Calculated properties

1. tetragonal HfZr3CN3 in P4mm, neutral C vacancy (VC), 32-atom cell, from the pure elements: DFT-PBEsol energy of formation 1.45 eV
2. monoclinic Mg6STe4Se in C2: DFT-PBEsol (remark: doubtful) harmonic average of the effective mass of holes over crystal directions 0.541 mₑ